Simulation summary

| crystal | symmetry | system | theory | remark | total magnetic moment per atom [μB per atom] |
|---|---|---|---|---|---|
| Cs1 S2 V1 | C2/c | (001)-oriented surface, film 10.3 angstroms in thickness | MS1 | - | 0.38 |
| Fe2 Si1 | P-3m1 | - | HSE06 hybrid DFT | - | 1.48 |
| Cl3 F1 Rb2 V1 | Immm | - | HSE06 hybrid DFT | not the ground state | 0.43 |
| Cr1 La1 S3 | Pnma | (010)-oriented surface, film 5.7 angstroms in thickness | HSE06 hybrid DFT | - | 0.60 |
| Cd1 Co2 F6 | P-31m | (10-10)-oriented surface, film 9.0 angstroms in thickness | HSE06 hybrid DFT | - | 0.67 |
| Ge1 Ni1 O3 | R-3 | (0001)-oriented surface, film 13.6 angstroms in thickness | HISS | - | 0.40 |
| Mo1 O4 Zr1 | I41/amd | (110)-oriented surface, film 5.3 angstroms in thickness | HSE06 hybrid DFT | - | 0.33 |
| B4 Os1 Pu1 | Cmmm | - | optPBE-vdW | not the ground state | 0.75 |
| Co1 Pt1 | P-3m1 | (10-10)-oriented surface, film 6.9 angstroms in thickness | DFT (PBEsol) | doubtful: the cells may differ in a second way, such as a distortion that only some of them made, so their differences needn't come from the stated change | 1.09 |
| Cu1 F3 Na1 | Pnma | (001)-oriented surface, film 5.4 angstroms in thickness | DFT (PBEsol) | doubtful: two programs disagree under PBEsol | 0.16 |
| Al5 Co2 Ir1 Ni2 | P4mm | (110)-oriented surface, film 6.1 angstroms in thickness | DFT (PBEsol) | - | 0.03 |
| MnCo3Ga4 | P4/mmm | - | r2SCAN meta-GGA | - | 0.57 |
| Co3 Ni1 Ru2 | P3m1 | - | HSE06 hybrid DFT | doubtful: the cells may be in different spin or electronic states, so their differences needn't come from the stated change | 1.14 |
| Co2 Mn1 Ti1 | P4/mmm | - | r2SCAN meta-GGA | doubtful | 1.25 |
| Co3Si | Pmmn | (100) surface, 5.9 Å film | DFT-LDA | - | 0.89 |
| As1 Co2 P1 Sr1 | I4mm | (100)-oriented surface, film 5.7 angstroms in thickness | HSE06 hybrid DFT | - | 0.41 |
| La2 Mg1 O6 Rh1 | P21/c | (010)-oriented surface, film 8.4 angstroms in thickness | HSE06 hybrid DFT | - | 0.10 |
| FeRh2Al8 | Immm | (001) surface, 16.0 Å film | r2SCAN meta-GGA | not the ground state | 0.10 |
| YNiO3 | Pnma | (100) surface, 11.0 Å film | DFT (PBEsol) | - | 0.00 |
| Np2Se5 | P42/nmc | (001) surface, 15.5 Å film | v2-sregTM | doubtful: the k-mesh, or the interpolation on it, may be too coarse | 0.93 |
| Pt5Ni | P-62m | (10-10) surface, 8.1 Å film | r2SCAN meta-GGA | - | 0.62 |
| Co1 Fe2 Mn2 | Fmmm | (010)-oriented surface, film 7.9 angstroms in thickness | SOGGA | - | 1.85 |
| Ga1 Hf5 Mn4 | P4/mmm | (110)-oriented surface, film 8.9 angstroms in thickness | HSE06 hybrid DFT | - | 1.17 |
| CoCu4 | - | (0001) film, about 10 Å thick ({111} on the underlying cubic axes), with Fe for the outermost Cu | rVV10+SOC | - | 1.25 |